Formula, Symmetry, Case, Theory, Remark, Result
"SiO2(101) (α-cristobalite, 4.9 single silanols/nm²)", -, "gain peak (mostly the bend of OH bonded to Hf and Si) in the infrared difference spectrum (after less before, reacting groups only, field normal to the surface, 20 cm-1 line width) of the step Ge-O-H* + HfCl4 → Ge-O-HfCl3* + HCl (earlier: GeCl4 binds at O-H and loses Cl as HCl, then H2O replaces the grafted group's Cl with OH, releasing HCl (three times)), 1.6 nm² cell", r2SCAN+rVV10, such values missed their lab check in r2SCAN+rVV10; the product may have lower forms, harmonic vibrational frequency 1227 cm-1
"OH⁻-driven scission of the Ge–O bond of Ge(GeH3)2(OH)–OGeH3, a cluster model of native germanium oxide, in aqueous solution", -, "3 further explicit waters, etchant at 1 mol/L, associative path", ωB97M-V/SMD//B3LYP-D4, this method missed its lab check, ΔG‡ component at 25 °C from the electronic energy in vacuum -93.7 kJ mol⁻¹; implicit solvation term in ΔG‡ (25 °C) 66.9 kJ mol⁻¹; ZPE part of the Gibbs barrier (25 °C) 5.7 kJ mol⁻¹; thermal enthalpy contribution to the Gibbs free energy of activation at 25 °C -3.7 kJ mol⁻¹; entropic contribution (−TΔS‡) to the Gibbs free energy of activation at 25 °C 64.3 kJ mol⁻¹
NiCl2* → NiCl* + Cl* on I-precovered Ni/Si-terminated NiSi(111) (5.2 I/nm²), -, 1.16 nm² cell, harmonic transition-state theory on rev-vdW-DF2, "this method missed its lab check on clean surfaces' barriers; the barrier may be too high, as the path starts above the reactants' lowest state; the saddle has no imaginary mode on a rigid slab; the layer rearranges into a higher form than its reference, and a lower one may exist; any barrier to entering the layer is left out; the saddle is mainly another motion than the bond's breaking", "log10(reaction probability per collision from the gas) at 300 °C, site blocking by the layer ignored 0.0"
bixbyite Y2O3, -, "V_O-mediated F_O diffusion, path: the lowest for long-range travel, charge +3", HSE, the pair may not be bound; a rival form or path lies close; not checked against measurements, "lowest principal component of the activation elastic dipole tensor, transition state minus the orientation average of the ground state (positive if the crystal expands) -1.5 eV; middle eigenvalue of ΔP = P_saddle − ⟨P_ground state⟩, with ⟨ ⟩ the average over orientations (positive for lattice expansion) 3.9 eV; largest eigenvalue of ΔPij = Pij(saddle) − ⟨Pij(ground state)⟩ averaged over orientations (positive for lattice expansion) 7.0 eV"
reaction Si2Cl6* → 2 SiCl3* on Co/Si-terminated CoSi(100) precovered with 2.6 acac per nm², -, "1.56 nm² cell, acac: acetylacetonate", r2SCAN+rVV10//rev-vdW-DF2, "the same calculation in rev-vdW-DF2 missed its lab check on clean surfaces' barriers; a lower path, on which other bonds change too, may exist; the slab's lower magnetic state isn't used; it binds differently on the clean surface; the clean surface's cell may differ in width", "change in apparent activation energy relative to the clean surface, both measured from the gas phase 3.38 eV"
clean Ir(111), -, "ordered monolayer of the carboxylic acid C9H18O2 (R-COOH → RCOO* + ½ H2, R = octyl), 3.93 molecules per nm², 1 per cell", BEEF-vdW on rev-vdW-DF2 geometries, not checked against measurements, surface work function prior to functionalisation 5.71 eV
V_Ga + H near the SiO2/GaN interface (polar faces), -, "3.3 Å into the GaN from interface 1, the Ga face, (0001), of GaN against SiO2", HSE, one site in one model; the defect moves or rebonds away from this site; an unsure charge correction; this method missed its lab check, +4/0 trap level above the GaN valence band edge 0.45 eV
Ge-for-Ru substitution in amorphous Ru80P20, -, mean over sites, r²SCAN, not checked against measurements; a learned potential made the glass; sites were chosen for an easy hop of the host's atom, "binding energy with an adjacent ruthenium vacancy, positive when binding is favorable 0.31 eV; Em (hop into adjacent Ru vacancy) 0.49 eV"
a-InGaZnO (In:Ga:Zn = 3:1:1), -, "O atom (bonded to 1 In and 2 Ga; to 2 In and 2 Ga without the defect; 3.00 Å from the defect) at interstitial H (charge -1; as H on metal; nearest metals Zn at 1.6 Å, Ga at 1.8 Å, In at 3.1 Å, In at 3.3 Å and In at 3.3 Å)", r²SCAN, "not checked against measurements; a learned potential made the glass; usually not the lowest form at this charge; without the cell's charged background, about 0.2 eV higher per unit of positive charge; with the core hole its sign may differ", O 1s XPS binding energy shift (initial-state approximation) referenced to the mean of all O sites in the defect-free film 0.28 eV; initial-state chemical shift of the O 1s XPS binding energy from the same atom's defect-free value -0.33 eV
h-BN, -, "complex of H in an interstitial position and a N-on-B antisite, at the measured lattice, charge -2, spin 1/2, about C1 symmetry, nucleus: N with 1 N at 1.35 Å and 2 B at 1.50 to 1.56 Å, part of the defect and with the most spin", r2SCAN on HSE06 geometries, -, CQ(¹⁴N) 3.83 MHz; net unpaired spin inside the atomic Voronoi polyhedron 0.504 electrons
RuSi, Pm-3m, "Be on Si's site, rich limits set by the pure elements or spontaneous vacancies, ignoring other compounds", RPBE on r2SCAN geometries, not checked against measurements; may not be converged with the cell's size, "solution energy of Be under Ru-rich conditions, relative to bulk Be -0.84 eV; solution energy of Be under Si-rich conditions, relative to bulk Be -0.37 eV"
gaseous Ru(Me-amd)I(CO)2, -, "Me-amd: N,N'-dimethylacetamidinate", ωB97X-V, -, μ 7.02 D
BaSnO3, Pm-3m, "cleavage on the (110) plane, cubic perovskite structure, with a stepped cut in a cell of 5.84 × 8.27 Å", PBEsol on rescaled r2SCAN geometries, not checked against measurements; may depend on the slab's thickness, "relaxed W_sep (two-surface total, lowest-energy r2SCAN geometry found) 2.55 J m⁻²"
beta-Ga2O3, -, "Pd replacing Ga, charge 0, spin 1/2, on the Ga site with 6 O at a mean 2.00 Å, about C1 symmetry, nucleus: O with 3 Ga at 1.88 to 2.10 Å and 1 Pd at 2.06 Å, 2.06 Å from the atom with the most spin", HSE, -, isotropic hyperfine interaction with the oxygen-17 nucleus -20.3 MHz; ¹⁷O anisotropic HFCC A_aniso (A∥ = A_iso + 2A_aniso) -4.80 MHz; ¹⁷O NQCC -2.95 MHz; quadrupolar asymmetry parameter ηQ 0.68; net unpaired spin inside the atomic Voronoi polyhedron 0.024 electrons; Ns↑ − Ns↓ in the atom's PAW sphere 0.002 electrons
bare Cu(111), -, "one impact of a neutral 25 eV Ne atom, incident along the normal, on a line that passes 0.71 Å from Cu at the top and 1.90 Å from Cu at the top, slab at 0 K", r2SCAN molecular dynamics, "not checked against measurements; the pseudopotentials make the closest collision's repulsion too low; one trajectory, not a mean", number of substrate bonds left broken 0.00
trigonal Al3Ni2, "P-3m1, No. 164", Ti replacing Ni, r²SCAN, not checked against measurements, dissolution energy of Ti with elemental bulk Ti and Ni as reference states 3.08 eV
acid dissociation [Hg(C3H4N2)(H2O)5]²⁺ ⇌ [Hg(C3H4N2)(OH)(H2O)2]⁺ + 2 H2O + H⁺ in water, -, "ligand, in any protonation state: imidazole", r2SCAN-D4/SMD//B3LYP-D4 with 12 explicit outer waters, the same calculation in ωB97M-V/SMD missed its lab check; the method's mean absolute error on like measurements is 2.6 log units, ionisation constant pKa at 25 °C 0.0
a-InGaO (In:Ga = 3:1), -, "In atom (bonded to 6 O; to 5 O without the defect; 3.99 Å from the defect) at an O vacancy holding one H (charge -1; as H on metal; the missing O was bonded to 3 In and 1 Ga; nearest metals In at 2.1 Å, In at 2.2 Å, Ga at 2.5 Å, In at 2.7 Å and In at 3.6 Å)", r²SCAN, "not checked against measurements; a learned potential made the glass; it may ionize in a larger cell; metals trap two of the electrons, and in HSE06 such forms are almost never as stable as charge +1; without the cell's charged background, about 0.2 eV higher per unit of positive charge; with the core hole its sign may differ", In 1s XPS binding energy shift (initial-state approximation) referenced to the mean of all In sites in the defect-free film 0.27 eV; initial-state chemical shift of the In 1s XPS binding energy from the same atom's defect-free value 0.38 eV
hexagonal MoP, "P-6m2, No. 187", "Os dissolved, rich limits set by the pure elements or spontaneous vacancies, ignoring other compounds", RPBE on r2SCAN geometries, the same calculation in r2SCAN missed its lab check; this route is in doubt, "Mo-rich equilibrium activation enthalpy of diffusion via V_Mo, with its most stable site as the zero of energy 5.66 eV; equilibrium activation energy for diffusion by the P vacancy mechanism, relative to its most stable site (Mo-rich limit) 4.69 eV; equilibrium activation energy for diffusion by the Mo vacancy mechanism, relative to its most stable site (P-rich limit) 4.41 eV; P-rich equilibrium activation enthalpy of diffusion via V_P, with its most stable site as the zero of energy 8.46 eV"
aq. reaction producing Si(OH)(NH2)2(OOH) + SiH3(OH) from Si(OH)(NH2)2(OSiH3) + H2O2, -, "undissociated molecules at 1 mol/L in pure water, no explicit solvent", DLPNO-CCSD(T)/CBS//B3LYP-D4 plus ωB97M-V/SMD solvation, checked against only a few measurements, ΔG_rxn at 25 °C 26.0 kJ mol⁻¹
an O vacancy near the interface of amorphous Al2O3 on amorphous InGaZnO4, -, 0.4 Å into the amorphous Al2O3 from interface 2, TASK, one site in one model; a metastable level in HSE06; includes a wider rearrangement of the stack; the same calculation in HSE06 missed its lab check, (+1/0) charge transition level above the VBM of amorphous InGaZnO4 1.47 eV
"aqueous cleavage of the Si-O bond of SiF-O at a corner of the cube Si8O12, whose other corners bear H (a cluster model of SiO2) by HF with H3O⁺", -, "3 further explicit waters, etchant at 1 mol/L, its parts already together, associative path", ωB97M-V/SMD//B3LYP-D4, this method missed its lab check, "ΔG of the reactant complex vs. separated reactants (25 °C) 35.1 kJ mol⁻¹; relative Gibbs energy of TS1 (Si-F bond forming and H transfer, 25 °C, separated reactants taken as zero) 75.7 kJ mol⁻¹; ΔG of the adduct intermediate with respect to the separate reactants at 25 °C 60.0 kJ mol⁻¹; Gibbs energy of the Si–O cleavage/H-transfer transition state TS2 at 25 °C relative to the reactants at infinite separation 63.3 kJ mol⁻¹; Gibbs energy ΔG of the post-reactive complex relative to the reactants at infinite separation (25 °C) 22.4 kJ mol⁻¹"
4H-SiC, P63mc, "Be on Si's site next to vanadium (V, which isn't a vacancy) on Si's site, in its lowest form at each charge", DD-r2SCAN, not checked against measurements, "ΔV_rel (q = -1, EF = EV) 1.0 Å³; defect relaxation volume in charge state -1 at EF = E_CBM 0.6 Å³; slope of defect formation energy vs. (001) biaxial tensile strain, charge state -1, Fermi level at VBM -41 meV/%; strain sensitivity of the defect formation energy under [100] uniaxial tensile stress, signed minimum over orientations (q = -1, Fermi level at VBM) -36 meV/%; maximum strain derivative of the defect formation energy over orientations, uniaxial tension along [100], charge state -1, Fermi level at the VBM -7 meV/%"
"hydroxylated HfO2(001) of the monoclinic phase, with 7.6 bridging OH groups per nm²", -, "reaction O-H* + (O)2GaMe* → (O)3Ga* + CH4 (later ligand exchange; following O-H* + GaMe3 → O-GaMe2* + CH4 and then O-H* + O-GaMe2* → (O)2GaMe* + CH4; the grafted Ga is bonded to three O of the surface), 1.06 nm² cell", r2SCAN+rVV10, charges from the smooth valence density, Bader partial charge q of the O reaction center in the transition state -1.26 e; Bader partial charge q of the H reaction center in the transition state 0.39 e; Bader partial charge q of the Ga reaction center in the transition state 1.86 e; Bader partial charge q of the C reaction center in the transition state -0.41 e
p(2×2) asymmetric-dimer reconstruction of clean Ge(100), -, "surface Ge atom (bonded to 3 Ge, and to Zr of the adsorbate; 0.2 Å below the adsorbate-free surface's top heavy atom; one of 2 alike) beside intact adsorbed Zr(NMe2)4, coverage 0.78 per nm²", HSE06 ΔSCF on r2SCAN+rVV10 geometries, "its lab check passed, but had no case like this; a 3p hole stands in for the 3d one", "EB(Ge 3d5/2) (adsorbate-free surface E_vac = 0, calibrated to one experimental line) 33.32 eV; Ge 3d5/2 relative binding energy (substrate line set to zero) -0.50 eV"
sapphire (Al2O3), -, "complex of Y replacing Al and C replacing Al, charge +1", r²SCAN, such values missed their lab check, O 1s binding energy shift relative to defect-free bulk in the initial-state approximation (single atom 1.1 Å from the defect centre) 3.00 eV; O 1s binding energy shift relative to defect-free bulk in the initial-state approximation (single atom 1.8 Å from the defect centre) -1.25 eV; O 1s binding energy shift relative to defect-free bulk in the initial-state approximation (single atom 2.0 Å from the defect centre) 2.99 eV; O 1s binding energy shift relative to defect-free bulk in the initial-state approximation (single atom 2.3 Å from the defect centre) 0.29 eV; O 1s binding energy shift relative to defect-free bulk in the initial-state approximation (single atom 2.5 Å from the defect centre) -0.62 eV; O 1s binding energy shift relative to defect-free bulk in the initial-state approximation (single atom 2.7 Å from the defect centre) 3.02 eV
"MgCp2 adsorbed on hydroxylated hexagonal La2O3(0001), with 10.0 OH per nm²", -, "coverage 0.83 per nm², intact", ωB97M-V//r2SCAN+rVV10, "not checked against measurements; partly dissociated, with a bond stretched by over 18%; one of several forms of this termination; the surface is metastable, as it has a lower form; a bond of the surface opens", "adsorption energy, defined as E(adsorbate/surface) − E(surface) − E(free adsorbate) -1.70 eV"
isolated Hf adatom on Ni(100), -, -, transition-state theory on r2SCAN+rVV10 with RPBE's prefactor, "this method missed its lab check on barriers; the prefactor is assumed, and may be tenfold off", per-path rate constant for adatom exchange with a surface atom at 25 °C 1.1e-06 s⁻¹; per-path rate constant for adatom exchange with a surface atom at 100 °C 0.0050 s⁻¹; per-path rate constant for adatom exchange with a surface atom at 250 °C 74 s⁻¹; per-path rate constant for adatom exchange with a surface atom at 400 °C 15000 s⁻¹
"HfO2:(Al,H) in the polar Pca2₁ phase, 6.25% cation-site Al and 3.12% anion-site H", -, "stress-free, one quasi-random Hf30Al2O62H2 cell, single domain, axis 1 the long one and 3 along the polarization as counted from fluorite", GGA-PBEsol, not checked against measurements, "piezoelectric strain constant d33 -2.9 pm/V; piezoelectric strain constant d31 -3.3 pm/V; piezoelectric strain constant d32 -1.9 pm/V; piezoelectric strain constant d15 -4.1 pm/V; piezoelectric strain constant d24 7.3 pm/V; d33,f (clamped film, along c) -4.52 pm/V"
the aqueous cleavage of the Hf-N bond of Hf(OH)3-NH2 (a cluster model of the oxidised surface of a nitride of Hf) by H2O2 (keeping its O-O bond), -, "3 further explicit waters, etchant at 1 mol/L, a path on which the metal first binds the new group", ωB97M-V/SMD//B3LYP-D4, this method missed its lab check; includes the metal's uptake of water; the metal may hold too few waters, "ΔG(separated reactants → Int3, 25 °C) with the bond unbroken and a new metal-bound group other than H₂O -130.0 kJ mol⁻¹; relative Gibbs energy of TS4 (Hf-N bond breaking, 25 °C, separated reactants set to zero) -79.0 kJ mol⁻¹; Gibbs energy ΔG of the post-reactive complex relative to the reactants at infinite separation (25 °C) -111.5 kJ mol⁻¹"
CuCl2(001), -, "reaction Cu* + 2 Cl* + 2 CH3COOH(g) → Cu vacancy + Cu(CH3COO)2(g) + 2 HCl(g) at a top Cu atom (originally bonded to 4 Cl), 1.67 nm² cell", r2SCAN+rVV10, this method missed its lab check on which materials etch; a lower magnetic state may exist, energy change of the overall reaction per etched atom 3.59 eV
bare TiN(100) slab, -, "one impact of a neutral 25 eV F atom, incident along the normal, on a line that passes 1.08 Å from N at the top and 1.12 Å from Ti 0.2 Å below the top, slab at 0 K, depths below the host's highest atom, negative above it", r2SCAN molecular dynamics, "one trajectory, not a mean", kinetic energy of the projectile at t = 29.6 fs 0.51 eV; kinetic energy of the projectile at t = 47.2 fs 1.61 eV; kinetic energy of the projectile at t = 118.1 fs 2.76 eV; kinetic energy of the projectile at t = 197.5 fs 2.24 eV; kinetic energy of the projectile at t = 291.1 fs 1.15 eV; kinetic energy of the projectile at t = 399.5 fs 0.29 eV